First-principles data

Task: estimate the r2SCAN+rVV10 result for the reaction AcOH → C2H3O2* + H* (by C-H scission; AcOH = acetic acid) on clean W(110) surface (A = 1.13 nm² per cell).
Answer: qB(reacting C, TS) from Bader charge analysis -0.13 e and qB(reacting H, TS) from Bader charge analysis -0.18 e

Q: What does r2SCAN+rVV10 give for the reaction Hf(NMe2)4 → C8H23HfN4* + H* (by C-H scission; Hf(NMe2)4 = tetrakis(dimethylamido)hafnium) at a full inhibitor layer of C6H6 (bound by C6H6 → C6H6*; 2.5 per nm²), less one molecule per cell, on clean Ru(0001) surface (A = 1.57 nm² per cell) (remark: an unconfirmed saddle; the inhibitors move aside, over an unknown barrier)?
A: The qB(reacting C, TS) from Bader charge analysis is 0.31 e and the qB(reacting H, TS) from Bader charge analysis is -0.11 e.

Task: estimate the r2SCAN+rVV10 result for the reaction Mo(PhEt)2 → C16H19Mo* + H* (by C-H scission; Mo(PhEt)2 = bis(ethylbenzene)molybdenum) at a full inhibitor layer of ethanol (bound by EtOH → C2H5O* + ½ H2; 5.9 per nm²), less one molecule per cell, on bare Mo(110) (1.54 nm² cell) (remark: an unconfirmed saddle; the inhibitors move aside, over an unknown barrier; the reference layer relaxed to a lower form).
Answer: qB(reacting C, TS) from Bader charge analysis -0.26 e and qB(reacting H, TS) from Bader charge analysis -0.15 e

Task: estimate the r2SCAN+rVV10 result for the reaction Ru(tmm)(CO)3 → C7H5O3Ru* + H* (by C-H scission; Ru(tmm)(CO)3 = tricarbonyl(trimethylenemethane)ruthenium) at a full inhibitor layer of (dimethylamino)trimethylsilane (bound by SiMe3(NMe2) → SiC5H14N* + ½ H2; 1.8 per nm²) on clean Pt(111) surface (A = 1.67 nm² per cell) (remark: the inhibitors move aside, over an unknown barrier).
Answer: qB(reacting C, TS) from Bader charge analysis -0.21 e and qB(reacting H, TS) from Bader charge analysis 0.05 e

Q: What does r2SCAN+rVV10 give for the reaction Me* + H* → CH4 (ligand's removal by adsorbed hydrogen; following CH4 → Me* + H*) on Ir(111) clean surface (A = 1.02 nm² per surface cell)?
A: The net charge of the reacting C atom from Bader analysis of the transition state is -0.16 e and the net charge of the reacting H atom from Bader analysis of the transition state is 0.07 e.

Task: estimate the r2SCAN+rVV10 result for the reaction O-Hf(C5H5)(NMe2)2* + NH2 → O-Hf(C5H5)(NMe2)(NMeCH2)* + NH3 (hydrogen abstraction by a radical; following O-H* + HfCp(NMe2)3 → O-Hf(C5H5)(NMe2)2* + HNMe2; the grafted Hf is bonded to one O of the surface) on silanol-terminated SiO2(101) in the α-cristobalite structure, αOH = 4.9 OH/nm² (single silanols only) (A = 1.63 nm² per surface cell).
Answer: net charge of the reacting C atom from Bader analysis of the transition state 0.29 e, net charge of the reacting H atom from Bader analysis of the transition state 0.20 e and net charge of the reacting N atom from Bader analysis of the transition state -0.86 e